Simulation summary

Si4O5N2/Si(001) interface, Si dangling bond (backed by three Si, a model of the Pb1 centre) with P in place of the Si near the interface, 1.1 Å deep in Si, measured from interface 2; HISS (remark: one site in one model; one charge is only metastable; the same calculation in HSE06 missed its lab check); +2/+1 trap level above the silicon valence band edge: -0.50 eV; +2/0 trap level above the silicon valence band edge: -0.68 eV; +1/0 trap level above the silicon valence band edge: -0.86 eV
the reaction CH2C(O)CHNCH2O* → CH2C(O)CHNCHO* + H* on Cu(111); optB88-vdW//rev-vdW-DF2 (remark: not checked against measurements); reaction energy relative to isolated adsorbed species, without coadsorbate interactions: 0.09 eV
decomposition of adsorbed IrO(chd) to adsorbed IrO and adsorbed 1,3-cyclohexadiene on Ir(111), chd: 1,3-cyclohexadiene; RPBE//rev-vdW-DF2; E_TS − E_IS, with the adsorbed reactant as initial state: 1.63 eV
the (11-23)[1-100] symmetric tilt grain boundary in hcp Re; PBEsol + spin-orbit coupling + Landauer transport (remark: the same calculation in r2SCAN missed its lab check); areal resistance: 1.21 fΩ m²; average reflection probability R: 54.4 %; Landauer conductance per unit area: 0.4513 ×10¹⁵ S/m²
an interstitial N2 molecule in amorphous In-Ga-Zn oxide (In:Ga:Zn = 1:3:2), at a site beside a void where it rests at charge 0 as an N2 molecule, with N bonded to no metal, and N bonded to no metal, Fermi level at the conduction band minimum, against N2 gas; DD-PBE0 (remark: a learned potential made the glass; not checked against measurements; without dispersion; one site in one model); charged-state formation energy (q = 0): 1.37 eV
gas-phase reaction Al(CH3)Cl2 → AlCl + CH3Cl; transition-state theory on ωB97M-V//PBE0-D3(BJ) with Lindemann falloff (remark: this method missed its lab check on main-group rates; the program warned about an electronic state); log10 of the first-order rate constant in s⁻¹ at 300 °C under 100 Pa of N2: -25.6
Cl/Si(100)-(2×1) (1 ML, one Cl per dimer atom), Hf atom (in HfI3; bonded to 3 I, and to Cl of the surface) of reacted HfI4 (split into ClHfI3 (with Cl from the slab, with no bond to the surface) and I (on Si)), at a coverage of 0.85/nm²; r2SCAN+rVV10 (remark: other products may be lower); internuclear distance of the hafnium-iodine bond: 2.66 Å; hafnium–chlorine bond distance to the surface: 2.30 Å; vertical distance above the highest heavy atom of the adsorbate-free surface: 4.0 Å
low-density amorphous structure of InGaZnO4 at 4.75 grams per cubic centimetre, Ga atom (bonded to 4 O at 1.80 to 1.94 Å), pristine structure from quench run 3; r2SCAN with semicore states (remark: such values missed their lab check; a learned potential made the glass); ⁷¹Ga C_Q: 28.7 MHz
amorphous In-Ga-Zn oxide (In:Ga:Zn = 1:3:6), O atom (bonded to 1 In, 2 Ga and 1 Zn; to 1 In and 2 Ga without the defect; 3.69 Å from the defect) at an O vacancy (charge +2; the missing O was bonded to 2 In, 1 Ga and 1 Zn; nearest metals In at 2.0 Å, Zn at 2.2 Å, Ga at 2.3 Å, In at 2.7 Å and Zn at 3.3 Å); r2SCAN (remark: such values missed their lab check; a learned potential made the glass; includes a lasting rearrangement of the glass); ¹⁷O C_Q: 3.63 MHz; quadrupolar asymmetry parameter η_Q: 0.83
elementary step Ti(NH2)Cl* → Ti(NH2)* + Cl* at the N/Ti-terminated (100) surface of TiN; RPBE//rev-vdW-DF2 (remark: this method puts whole depositions too far uphill); reaction energy relative to isolated adsorbed species, without coadsorbate interactions: 1.49 eV
tetragonal Hf0.5Zr0.5O2 (P42/nmc) whose cation sites are 12.5% Gd and 6.25% Ti and whose O sites are 3.12% vacant for charge compensation, fully relaxed Hf13Zr13Gd4Ti2O62 supercell, one special quasi-random structure; r2SCAN (remark: not checked against measurements; the tetragonal cell is distorted, and is tetragonal only on average); mean high-frequency relative permittivity: 4.80
reaction Co(tmeda)Cl2* → Co(tmeda)Cl* + Cl* on Co/Si-terminated CoSi(100), tmeda: tetramethylethylenediamine; RPBE//rev-vdW-DF2; E_TS − E_IS, with the adsorbed reactant as initial state: 0.13 eV; energy of the activated complex relative to the reactant in the gas phase: -1.01 eV
gaseous diethyltellurium (TeEt2), C atom (bonded to 3 H and C; one of 2 alike), isolated molecular species; r2SCAN ΔSCF on r2SCAN+rVV10 geometries (remark: its lab check passed, but lacked some of these elements); C 1s photoelectron peak position on a vacuum-referenced binding-energy scale calibrated with one experimental line: 290.64 eV; C 1s binding energy shift relative to C bonded to 4 H in gas-phase CH4: -0.20 eV; initial-state contribution to the C 1s core-level shift relative to C bonded to 4 H in gas-phase CH4: 0.55 eV; final-state component ΔE_final of the C 1s shift from C bonded to 4 H in CH4 gas: -0.75 eV
Al at the symmetric [1-210] tilt grain boundary with (10-12) boundary plane in hcp Ru, areal solute density 1/0.69 nm⁻²; RPBE (remark: only its sign in r2SCAN was checked against measurements); change in Griffith work of interfacial separation per solute atom (Rice-Wang, negative if embrittling), solute kept at the site where cleavage finds it: -0.23 eV
β-Si3N4(0001) covered with NH2 (6.0 nm⁻²) and NH (6.0 nm⁻²), band of the umbrella of CH3 bonded to N (mixed with the antisymmetric deformation of CH3 bonded to N; 4 modes per cell) at the reacting site after the step N-H* + SiMe2(NMe2)2 → N-SiMe(NMe2)2* + CH4, computational cell 1.5 nm² in area; r2SCAN+rVV10 (remark: the product may have lower forms); contribution of the assigned motion to the band: 71 %
protonolysis channel of the gas-phase WF6 + (CH3)2NNH2 reaction leading to W(CH3N(CH3)NH)F5 + HF; ωB97X-D3(BJ); length of the reacting W–F bond in the first reactant: 1.84 Å; Mayer's bond order for the reacting tungsten-fluorine bond in the first-listed reactant: 1.09; q(W) (Hirshfeld, reactant 1): 0.99 e; d(H–N) of the reacting bond in the second reactant: 1.01 Å; MBO of the reacting H–N bond in reactant 2: 0.99
NiAl (space group Pm-3m, #221), freestanding 0.79-nm-diameter nanowire oriented along the [100] direction, 12 atoms/cell, cell formula Al6Ni6, 300 K, I ∥ wire axis, site-projected within atomic spheres; r2SCAN (remark: magnetic here, unlike the bulk, perhaps spuriously; functionals differ widely on its moments; its moments gain little, and may vanish with more k-points); relative contribution of under-coordinated atoms to the ballistic conductance: 83.0 %
Rh (space group Fm-3m, #225), Rh-site Ru impurity at the edge dislocation (b = 1/2⟨110⟩), dislocation with b = 1/2⟨110⟩ lying along ⟨112⟩ in the (111) slip plane, defect–image distance 9.3 Å along the line; PBEsol (remark: the same calculation in r2SCAN missed its lab check in other metals; only the best place tried, as it's hardly bound or is repelled); E_b to the dislocation, positive if attractive: 0.02 eV
InGaZnO4 (R3m) with Ti on 11.1% of the Zn sites (1.4×10²¹ cm⁻³), crystal with Ga and Zn in separate layers, periodic array of neutral dopants, at the undoped r2SCAN lattice, no spin-orbit coupling; HSE06 on r2SCAN geometries (remark: not checked against measurements); doping-induced valence band edge shift (aligned at the host cores): -0.148 eV; valence-band-edge spectral weight after doping: 69 %; proportion of the VBM wavefunction residing on Ti: 0.4 %; VBM exchange splitting ΔE_ex (minority − majority): 0.002 eV; shift of the conduction band minimum on doping, referenced to the host atomic cores: -0.126 eV; retained spectral weight at the conduction band minimum (CBM): 99 %
P-substituted 3C-SiC (F-43m, 1.56% of the C sublattice, dopant concentration 7.6×10²⁰ cm⁻³), periodically repeated neutral dopants, lattice constants fixed at the undoped r2SCAN values, no SOC; HSE06 on r2SCAN geometries (remark: not checked against measurements); number of conduction-band electrons per donor: 1; calculated bandgap of the undoped material: 2.223 eV
(CH3)3CNH2(ads) → CH3C(CH2)(CH3)NH2(ads) + H(ads) on Mo(110) at a PF3 precoverage of 3.6 nm⁻², slab area 1.12 × 10⁻¹⁴ cm² per cell; r2SCAN+rVV10//rev-vdW-DF2 (remark: the same calculation in rev-vdW-DF2 missed its lab check on clean surfaces' barriers; any barrier to entering the layer is left out); energy of the activated complex relative to the reactant in the gas phase: -1.23 eV
gas-phase reaction TiBr4 + HI → TiBr3I + HBr; ωB97M-V//ωB97X-D3(BJ); Eckart tunneling coefficient of the highest-lying transition state at 100 °C: 1.2; Eckart tunneling coefficient of the highest-lying transition state at 200 °C: 1.1; Eckart tunneling coefficient of the highest-lying transition state at 300 °C: 1.1; Eckart tunneling coefficient of the highest-lying transition state at 400 °C: 1.1
rhombohedral Sb2Te3 (space group R-3m), H on Te's site, on the 6c site with 3 Sb neighbours at a mean 3.00 Å; r2SCAN+rVV10; nearest-neighbour distance d_NN of H (neighbour: Sb), charge +1: 1.79 Å; displacement of H from the lattice site in charge state +1: 1.19 Å; nearest-neighbour distance d_NN of H (neighbour: Sb), charge -1: 1.74 Å; displacement of H from the lattice site in charge state -1: 1.38 Å
Ge(111), with one Cl on each top Ge atom, recoil ejection of Cl from the surface, kick along the outward normal to the Cl atom, which has 1 Cl-Ge bond to the surface and is outermost, 1.25 nm² cell at 0 K; r2SCAN; initial length of the Cl–Ge bond to the surface: 2.16 Å; atoms-in-molecules (AIM) charge on the kicked Cl before the impulse: -0.49 e